DFT (PBEsol) predicts that AuZn2Ga in R3m (remark: doubtful) has an avg. Fermi velocity v_F of 11.62 10⁵ m/s.